1. LaBiTeO6 in #19, temperature: 300: Boltzmann equation in r2SCAN average κL (r2SCAN, 300 K) 1.38 W m⁻¹ K⁻¹, 300 K lattice thermal conductivity (LTC) in the lowest-κ direction from r2SCAN Boltzmann transport calculations 1.28 W m⁻¹ K⁻¹, κL anisotropy (max/min) at 300 K from the r²SCAN phonon BTE 1.13, mean relative phonon linewidth at 300 K (r2SCAN) 3.0 %, r2SCAN BTE coherent share of κ_lat at 300 K 29.26 %